First-principles data

When substitutional N on an O site with added F near the amorphous HfO2/amorphous In2O3 interface (depth in a-In2O3 = 5.5 Å, relative to interface 1) is calculated with DFT (r2SCAN) (remark: one site in one model; a metastable level in HSE06; the glass itself may hold the carrier; includes a wider rearrangement of the stack; an unsure charge correction; its depth differs with its charge; the same calculation in HSE06 missed its lab check), the E(+5/+4) − EV, with EV of amorphous In2O3 is 0.07 eV.

We ran r2SCAN+rVV10 on the TiN/o-Hf0.5Zr0.5O2/TiN stack in short circuit ((001)-oriented Pca2_1 film, Ti-terminated (111) electrodes) (8 cation planes thick, ordered alloy, rock-salt TiN strained to fit the film, abrupt single-domain model, polarization counted from cubic fluorite, with 1/2 H added for each outermost cation at its top interface, polarized toward the top interface, planes counted from the interface that the polarization points away from) (remark: not checked against measurements) and found that its layer-projected DOS at the Fermi energy, cation layer 1 is 0.21 per eV per cation, its layer-projected DOS at the Fermi energy, cation layer 2 is 0.0096 per eV per cation, its layer-projected DOS at the Fermi energy, cation layer 3 is 0.0011 per eV per cation, its layer-projected DOS at the Fermi energy, cation layer 4 is 9.6e-05 per eV per cation, its layer-projected DOS at the Fermi energy, cation layer 5 is 0.00011 per eV per cation and its layer-projected DOS at the Fermi energy, cation layer 6 is 0.0015 per eV per cation.

When N migration by the interstitial mechanism in Mo3Si (Pm-3n) (at the highest saddle for diffusion in three dimensions, N next to 1 Si and 3 Mo) is calculated with DFT (r2SCAN), the minimum N-Si distance is 1.91 Å, the minimum N-Mo distance is 1.92 Å, the distance from N to the nearest ideal Mo lattice site is 1.59 Å and the jump length λ of the nitrogen atom is 1.40 Å.

We ran hybrid DFT (HSE06) on Al on Sn's site next to Al on Sn's site in rutile SnO2 (P42/mnm) (charge 0, spin 1, about C1 symmetry, nucleus: Sn with 6 O at 2.02 to 2.26 Å, 4.86 Å from the atom with the most spin) and found that its N↑ − N↓ in the atom's Voronoi cell is -0.006 electrons, its PAW-sphere s spin population of the atom is -0.003 electrons, its p contribution to the site's PAW-sphere spin magnetisation is -0.005 electrons, its d-projected spin magnetization within the atom's PAW sphere is -0.002 electrons and its atomic f spin population ρf (PAW sphere) is 0.001 electrons.

When a freestanding HfO2 membrane with (111) faces and 6 cation layers, derived from the polar oIII polymorph (Pca2_1) (P along [001], 1×2 supercell, 2 each of OH⁻ on the (+) polar surface and H⁺ on the (−) polar surface, Hf-site doping with 2 Y plus 1 O vacancy per 90 Å² supercell, Y in cation layer 1 counted from the (+) surface) is calculated with r2SCAN on r2SCAN+rVV10 geometries (remark: not checked against measurements; sensitive to the arrangement of H), the E_vac offset change vs. undoped film (P+ face minus P− face) is 0.00 eV.

We ran DD-PBE0 on HSE06 geometries on the vacancy-Si pair (V_{Ge}–Si_{Ge}) in rutile germanium(IV) oxide (P4_2/mnm, no. 136) (charge -2, spin 1, about C1 symmetry, nucleus: Si with 6 O at 1.76 to 1.81 Å, part of the defect, 5.4 Å from the atom with the most spin) (remark: the isotropic part lacks core polarization) and found that its isotropic part of the ²⁹Si hyperfine tensor is 12.4 MHz and its axial component b of the ²⁹Si hyperfine tensor (A∥ = a + 2b) is -0.43 MHz.

We ran RPBE on r2SCAN geometries on vacancy-mediated Hf diffusion in ditantalum carbide (P-3m1, no. 164) (Ta-site substitutional–vacancy pair, vacancy also on the Ta site) (remark: not checked against measurements; activation energies built on it missed their lab check) and found that its migration barrier within the (001) plane is 3.35 eV, its upper limit on the migration energy for diffusion in all three dimensions is 5.79 eV and its E_saddle,max (solute hops) − E_min (solute–vacancy pair) is 2.09 eV.

When Si-Sn bond breaking by H2O in the water-solvated SiF3-SnH3 cluster model of SiGeSn (microsolvated by 3 additional waters, in pure water, associative channel) is calculated with ωB97M-V/C-PCM//B3LYP-D4 (remark: this method missed its lab check), the Gibbs free energy of the product complex relative to the separated reactants at 25 °C is -65.7 kJ mol⁻¹.

We ran HSE06 on r2SCAN geometries on an In atom (with a share of the trapped electrons; neighbours O at 2.14, 2.15, 2.18, 2.24 and 2.39 Å; nearest metal In at 3.11 Å; 1.97 Å from the defect) at an O vacancy with one H 2.8 Å away (charge -1; as H on metal; the missing O was bonded to 4 In; the metals nearest to the vacant site are In at 1.7 Å, In at 2.0 Å, In at 2.2 Å, In at 2.4 Å and Ga at 3.4 Å) in amorphous In-Ga-Zn-O (In:Ga:Zn = 3:2:1) (remark: such values missed their lab check, which had only other elements; a learned potential made the glass; it may ionize in a larger cell; metals trap two of the electrons, and in HSE06 such forms are almost never as stable as charge +1; the sign means little, as η is near 1) and found that its quadrupole coupling constant C_Q of ¹¹⁵In is -180 MHz and its quadrupolar asymmetry parameter ηQ is 0.88.

When a Ga atom (neighbours O at 1.83, 1.83, 1.86 and 1.88 Å; nearest metal Ga at 3.14 Å; 4.22 Å from the defect) at an O vacancy (charge +1; the missing O was bonded to 3 Ga; nearest metals Ga at 1.9 Å, Ga at 2.1 Å, Ga at 2.9 Å, Ga at 3.0 Å and Zn at 3.5 Å) in amorphous GaZnO_x (Ga/Zn = 5/1) is calculated with DFT (r2SCAN) (remark: not checked against measurements; a learned potential made the glass; this method's Ga and In couplings were 30 to 70% too small in two measured radicals; the isotropic part lacks core polarization; this form is never the stable one in HSE06), the isotropic component of the ⁶⁹Ga hyperfine coupling tensor is 52.0 MHz, the principal hyperfine parameter Aii(⁶⁹Ga), smallest by absolute value is 49.9 MHz, the intermediate-magnitude principal value of the ⁶⁹Ga hyperfine tensor is 50.1 MHz and the largest-magnitude principal component of the gallium-69 hyperfine interaction is 56.0 MHz.

We ran PBEsol ΔSCF on r2SCAN+rVV10 geometries on a surface Ti atom (bonded to 5 N, and to I of the adsorbate; 0.1 Å below the adsorbate-free surface's top heavy atom) beside intact adsorbed HI on bare TiN (100) substrate (surface coverage 0.86 nm⁻²) (remark: its lab check passed, but had no case like this; its calibration, in a metal, may not carry over; at best metastable, as a reacted form is lower) and found that its Ti 2p3/2 BE (vs. EF, one-point calibration to experiment) is 454.80 eV.

When the elementary step Ta(CH3)(NH)Cl(ad) → Ta(CH3)Cl(ad) + NH(ad) on ε-TaN(10-11) terminated by N atoms is calculated with harmonic transition-state theory on rev-vdW-DF2 (remark: this method missed its lab check on barriers; the saddle has no imaginary mode on a rigid slab), the log10 of the forward rate constant in s⁻¹ at 200 °C is 2.5, the log10 of the forward rate constant in s⁻¹ at 300 °C is 4.3, the log10 of the forward rate constant in s⁻¹ at 400 °C is 5.5 and the base-10 logarithm of the per-site reverse rate constant in s⁻¹ at 300 °C and unit coverages is 8.2.

We ran DFT (r2SCAN) on Al-site Pt in corundum (aluminum(III) oxide) (lowest formation energy configuration for each q) (remark: not checked against measurements) and found that its Ω_rel at q = 0 is 9.4 Å³.

We ran r2SCAN ΔSCF on an O atom (neighbours Ga at 1.89 Å (which has 6 O), In at 2.06 Å (5 O), In at 2.11 Å (5 O)) in amorphous InGaO_x (In/Ga = 1/2) (no defects, quench #3) (remark: not checked against measurements; a learned potential made the glass) and found that its O 1s XPS binding energy shift vs. the mean over O atoms in the defect-free film is -0.45 eV.

We ran r2SCAN + transition-state theory with a kT/h prefactor on Si dangling bond with mixed Ge/O/Si backbonding near the interface of a HfO2/SiO2 stack on Si0.75Ge0.25(001) pseudomorphic to Si (0.6 Å into the Si0.75Ge0.25 from interface 1, the upper (001) face of Si0.75Ge0.25 against SiO2, total charge -1, reaction: Si-H → bare Si + H in a nearby bond) (remark: one path at one site in one model; the bonds that change differ from those named; the same calculation in HSE06 missed its lab check) and found that its common logarithm of the zero-point-corrected back-reaction rate in s⁻¹ at 125 °C is 8.0 and its common logarithm of the zero-point-corrected back-reaction rate in s⁻¹ at 400 °C is 10.2.

When a single Co impurity in carbon-doped silicon oxide (SiCOH) with 25% CH2 bridging (mean of per-cell minimum-energy sites) is calculated with HSE06 on r2SCAN geometries (remark: not checked against measurements; the glass is a bond-switching model), the (+2/+1) CTL above the VBM is 1.52 eV, the (+1/0) CTL above the VBM is 3.46 eV and the (0/-1) CTL above the VBM is 4.65 eV.

We ran DFT (r2SCAN) on a Ga atom (bonded to 5 O; 2.54 Å from the defect) at interstitial H (charge -1; as H on metal; nearest metals Ga at 1.6 Å, Ga at 2.5 Å, Zn at 2.7 Å, Ga at 2.8 Å and Zn at 3.0 Å) in amorphous GaZnO_x (Ga/Zn = 1/1) (remark: not checked against measurements; a learned potential made the glass; usually not the lowest form at this charge; includes a lasting rearrangement of the glass; without the cell's charged background, about 0.2 eV higher per unit of positive charge; with the core hole its sign may differ) and found that its ΔEB(Ga 1s, initial state) with respect to the pristine-film Ga average is -0.63 eV and its initial-state chemical shift of the Ga 1s XPS binding energy from the same atom's defect-free value is -0.20 eV.

When a Ga atom (bonded to 4 O; 3.73 Å from the defect) at an O vacancy (charge 0; the missing O was bonded to 1 In and 2 Ga; nearest metals Ga at 1.7 Å, Ga at 1.8 Å, In at 2.6 Å, In at 3.2 Å and Zn at 3.5 Å) in amorphous In-Ga-Zn oxide (In:Ga:Zn = 2:3:1) is calculated with DFT (r2SCAN) (remark: not checked against measurements; a learned potential made the glass; with the core hole its sign may differ), the ΔEB(Ga 1s, initial state) with respect to the pristine-film Ga average is 0.03 eV and the initial-state chemical shift of the Ga 1s XPS binding energy from the same atom's defect-free value is 0.00 eV.

We ran hybrid DFT (HSE06) on a (V_N + 2H) defect near the interface of Si3N4 on the polar surfaces of GaN (depth 6.0 Å in the GaN, N-polar (000-1) face against Si3N4, interface 2) (remark: one site in one model; shallow levels aren't counted; its depth differs with its charge) and found that its lowest-energy charge state with the Fermi level at the GaN valence band edge is 3 e and its equilibrium charge state with EF at the conduction band edge of GaN is -1 e.

When zb Zn0.67Mg0.33O with 2.08% anion substitution by Se (fully relaxed Zn32Mg16O47Se supercell, one special quasi-random structure) is calculated with DFT (r2SCAN) (remark: the same calculation in HSE06 missed its lab check), the computed bandgap (counting any defect levels) is 1.7 eV.

We ran HSE06 on r2SCAN geometries on an In atom (bonded to 6 O at 2.14 to 2.24 Å) in amorphous InZnO_x (In/Zn = 1/2) (no defects, quench #5) (remark: such values missed their lab check, which had only other elements; a learned potential made the glass) and found that its quadrupole coupling constant C_Q of ¹¹⁵In is -145 MHz.

When HCOO* on Ir(211) with C5H5 preadsorbed at 1.6 nm⁻² (lateral cell area: 1.82 nm²) is calculated with rev-vdW-DF2, the net adsorbate charge (Bader partitioning of the electron density) is -0.56 e, the work function change upon adsorption, ΔΦ is -0.14 eV and the upper end of the adsorbate's harmonic vibrational spectrum is 2962 1/cm.

When Si on Hf's site next to W on Hf's site in HfZrO4 (Pc) (polar orthorhombic phase, Hf and Zr in alternate (001) planes, charge +1, spin 1/2, about C1 symmetry, nucleus: Zr with 7 O at 2.05 to 2.26 Å, 3.38 Å from the atom with the most spin) is calculated with DD-PBE0 on HSE06 geometries (remark: not checked against measurements), the quadrupole interaction constant eQV_zz/h for zirconium-91 is -21.1 MHz.

We ran rev-vdW-DF2 on the band of the umbrella of CH3 bonded to N (6 modes per cell) at the reacting site after the step O-SiMe3* + Sn(NMe2)4 → O-Sn(NMe2)3* + SiMe3(NMe2) (earlier: SiMe3(NMe2) binds at O-H and loses NMe2 as HNMe2) on α-cristobalite SiO2(101) with 4.9 single silanols per nm² (1.6 nm² cell) (remark: not checked against measurements; the product may have lower forms) and found that its infrared intensity per cell for polarization perpendicular to the surface is 3.1 km/mol.